DFT results

nickel fluorosilicate [No. 148]
functional: r2SCAN+U
mean Bader charge (Ni): 1.57 e
mean Bader charge (Si): 3.42 e
mean Bader charge (F): -0.83 e